## O vacancy close to the Si(001)/HfSiO₄ interface, 0.4 Å into the amorphous HfSiO4 from interface 1, the upper (001) face of Si against HfSiO4, total charge +2, reaction: H in the O vacancy + H on a nearby anion → the vacancy + H2
r²SCAN + harmonic transition-state theory results
remark: one path at one site in one model; the reactants have a lower arrangement; only H's modes are counted; no tunnelling; not checked against measurements
forward-rate isotope ratio, H over D, at T = 125 °C: 3.8
forward-rate isotope ratio, H over D, at T = 400 °C: 2.3

## a Si dangling bond (backed by three Si) near the interface of HfO2 on Si(001), 0.7 Å into the Si from interface 2, the lower (001) face of Si against HfO2, total charge 0, reaction: among the atoms of Si-H + HCl, a step that breaks Si-H, O-H and Hf-Cl and forms Si-Cl, Hf-Cl, Hf-H and H-H
r²SCAN + harmonic transition-state theory results
remark: one path at one site in one model; a more direct path may be much lower; only H's modes are counted; no tunnelling; not checked against measurements
forward-rate isotope ratio, H over D, at T = 125 °C: 3.5
forward-rate isotope ratio, H over D, at T = 400 °C: 2.2
reverse H/D kinetic isotope effect at 125 °C: 3.3
reverse H/D kinetic isotope effect at 400 °C: 2.3

## interfacial Ge dangling bond (Si₂Ge back-bonds) at SiO₂ on unstrained Si₀.₅Ge₀.₅(001), 0.5 Å into the Si0.5Ge0.5 from interface 2, total charge +1, reaction: Ge-H + H on an anion → bare Ge + H2
r²SCAN + harmonic transition-state theory results
remark: one path at one site in one model; only H's modes are counted; no tunnelling; the same calculation in HSE06 missed its lab check
forward-rate isotope ratio, H over D, at T = 125 °C: 3.7
forward-rate isotope ratio, H over D, at T = 400 °C: 2.3
reverse H/D kinetic isotope effect at 125 °C: 2.0
reverse H/D kinetic isotope effect at 400 °C: 1.9

## regular O atom near the interface of amorphous Al₂O₃ on SnO(001), 2.7 Å into the amorphous Al2O3 from interface 1, total charge +1, reaction: O-H → H on another O, sought towards the channel's middle
r²SCAN+rVV10 + harmonic transition-state theory results
remark: one path at one site in one model; only H's modes are counted; no tunnelling; not checked against measurements
forward-rate isotope ratio, H over D, at T = 125 °C: 3.6
forward-rate isotope ratio, H over D, at T = 400 °C: 2.3
reverse H/D kinetic isotope effect at 125 °C: 3.0
reverse H/D kinetic isotope effect at 400 °C: 2.1